DFT results

At the PBE level, Pb2GeSn (P-6m2) (remark: doubtful: it includes the strain energy of another functional's geometry) shows a formation energy from the elements of 0.2 eV per atom. At the rev-vdW-DF2 level, BiNbTe4 (P2_1/m, #11) (remark: doubtful: it includes the strain energy of another functional's geometry) shows a formation energy from the elements of -0.2 eV per atom. At the r2SCAN+rVV10 level, NaSb2NbO6 (P4mm, #99) (remark: doubtful: it includes the strain energy of another functional's geometry) shows a formation energy from the elements of -1.8 eV per atom. According to PET-OMat-S (machine-learned potential), Mg4Hg2SeSTe4 (C2, #5) has a formation energy from the elements of -0.7 eV per atom. According to r2SCAN+rVV10, InB3N4 (P-6m2, #187) (remark: doubtful: it includes the strain energy of another functional's geometry) has a formation energy from the elements of 0.7 eV per atom. At the PBE level, AuAg9In2 (Cmmm, #65) shows a formation energy from the elements of 0.0 eV per atom. According to PBE, LuScNi12P7 (P-6, #174) has a formation energy from the elements of -0.8 eV per atom. According to revPBE, CrNbC2 (P4/mmm, #123) has a formation energy from the elements of -0.2 eV per atom. At the PBEsol level, LiNiGaCl6 (P-31c, #163) (remark: not the ground state) shows a formation energy from the elements of -1.0 eV per atom. According to PET-MAD-S 1.6 (machine-learned potential), PdAuSn8 (C222, #21) has a formation energy from the elements of -0.1 eV per atom. According to PBEsol, GeScSbSe4 (I-4m2, #119) has a formation energy from the elements of -0.7 eV per atom. At the LDA level, InScAl2O6 (Cm, #8) (remark: doubtful: it includes the strain energy of another functional's geometry) shows a formation energy from the elements of -3.0 eV per atom.